Computed values

Ba2MnPt3 [P63/mmc] by r2SCAN+rVV10 -> volume per atom 21.6 Å³/atom
PbLuAgF6 [Imm2] by HSE06 -> volume per atom 15.3 Å³/atom
VTcBr6 [R3] by r2SCAN+rVV10 -> volume per atom 26.7 Å³/atom
Al(OH)F2 [Pnma] by PBE -> volume per atom 9.8 Å³/atom
YMnNi [C2/m] by r2SCAN -> volume per atom 18.6 Å³/atom
phosphoryl nitride [Cc] by r2SCAN -> volume per atom 11.6 Å³/atom
Cs2CuO3 [C2/c] by r2SCAN -> volume per atom 24.3 Å³/atom
MgTaBO5 [C2/c] by PBE -> volume per atom 10.6 Å³/atom
K2CuO3 [Cmc21] by r2SCAN -> volume per atom 18.4 Å³/atom
SrS·2H2O [P4mm] by r2SCAN -> volume per atom 11.4 Å³/atom
Cs3PaO4 [Amm2] by r2SCAN -> volume per atom 24.2 Å³/atom
La4Mn [P-3m1] by r2SCAN -> volume per atom 34.5 Å³/atom